Calculated properties

r2SCAN meta-GGA run on stannite Cu₂HgSnS₄, As_Cu defect, substitution level 1/8 finished: cell length a = 5.575 Å, c-axis length = 11.31 Å, avg. dopant–NN distance (4 neighbors) = 2.545 Å, volumetric strain based on volume per atom = 2.850 %
r2SCAN meta-GGA run on HfFeCo4 (F-43m), Al substituting for Co, 1 in 16 finished: cell length a = 6.733 Å, avg. dopant–NN distance (6 neighbors) = 2.396 Å, volumetric strain based on volume per atom = 1.132 %
r2SCAN meta-GGA run on tetragonal Y₂Rh₃GaGe₄ (P4̄m2, #115), In_Ga defect, substitution level 1/4 finished: cell length a = 4.169 Å, c-axis length = 10.36 Å, avg. dopant–NN distance (4 neighbors) = 2.686 Å, volumetric strain based on volume per atom = 0.981 %
r2SCAN+D3(BJ) run on orthorhombic NbMo₃S₄Se₄ (Pmm2, #25) finished: cell length a = 3.280 Å, lattice parameter b = 12.55 Å, c-axis length = 5.676 Å
r2SCAN meta-GGA run on tetragonal CoCu₃Al₄ (P4/mmm, #123) finished: cell length a = 2.920 Å, c-axis length = 11.74 Å
r2SCAN meta-GGA run on orthorhombic PdCu₅ (Cmmm, #65) finished: cell length a = 3.689 Å, lattice parameter b = 10.71 Å, c-axis length = 3.664 Å
r2SCAN meta-GGA run on orthorhombic Cu₃NbS₂Te₂ (Cmm2, #35), P_S defect, substitution level 1/8 finished: cell length a = 7.960 Å, lattice parameter b = 8.285 Å, c-axis length = 5.700 Å, avg. dopant–NN distance (4 neighbors) = 2.321 Å, volumetric strain based on volume per atom = 0.059 %
r2SCAN meta-GGA run on orthorhombic TiTa₂Ge₆ (C222, #21) finished: cell length a = 4.937 Å, lattice parameter b = 8.575 Å, c-axis length = 6.760 Å, crystallographic density Dx = 9.814 g/cm^3, average distance from each atom to its closest neighbor = 2.654 Å, min. internuclear distance = 2.645 Å
GGA-PBEsol run on Nb2InC MAX phase (P63/mmc), Sn substituting for In, 1 in 8 finished: cell length a = 3.167 Å, c-axis length = 14.26 Å, avg. dopant–NN distance (12 neighbors) = 3.079 Å, volumetric strain based on volume per atom = -0.125 %
r2SCAN meta-GGA run on Pd5CuSe8 (I-4m2) finished: cell length a = 7.428 Å, c-axis length = 10.50 Å
r2SCAN+rVV10 run on monoclinic W₄STe₇ (Cm, #8), Bi_Te defect (site 2 of 7), substitution level 1/14 finished: cell length a = 28.65 Å, lattice parameter b = 3.505 Å, c-axis length = 6.065 Å, avg. dopant–NN distance (3 neighbors) = 2.866 Å, volumetric strain based on volume per atom = -0.031 %
r2SCAN meta-GGA run on monoclinic Hf₂WTiO₈ (C2, #5), S_O defect (next to 2 Hf and 1 W), substitution level 1/24 finished: cell length a = 5.602 Å, lattice parameter b = 10.21 Å, c-axis length = 5.594 Å, avg. dopant–NN distance (3 neighbors) = 2.411 Å, volumetric strain based on volume per atom = 1.935 %